Simulation summary

## CsHgCdF6 in C2/m
HSE06 results
sizes of the largest moments within atomic spheres (Hg): 0.34 μB
sizes of the largest moments within atomic spheres (F): 0.17 μB

## TiGeSb in P4/nmm
r2SCAN results
remark: metallic, and in good metals electrons carry most of the heat
electronic thermal conductivity by Wiedemann Franz at 300 K: 29 W/(m K)
bulk over shear modulus: 1.26
longitudinal sound speed: 5.57 km/s
transverse sound speed: 3.46 km/s
mean sound speed: 3.81 km/s
Debye temperature: 427 K
minimum lattice thermal conductivity: 0.98 W/(m K)